Simulation summary

* gas-phase reaction NiCl<sub>2</sub> + H<sub>2</sub>O<sub>2</sub> → Ni(OOH)Cl + HCl: collision-limit rate theory on ωB97M-V//ωB97X-D3(BJ) (remark: this method missed its lab check on rates; no saddle was found, and the real rate may be far lower) log10 of an upper bound on the fraction of collisions that lead to reaction at 100 °C in the high-pressure limit -5.5, log10 of an upper bound on the fraction of collisions that lead to reaction at 200 °C in the high-pressure limit -4.2, log10 of an upper bound on the fraction of collisions that lead to reaction at 300 °C in the high-pressure limit -3.4, log10 of an upper bound on the fraction of collisions that lead to reaction at 400 °C in the high-pressure limit -2.8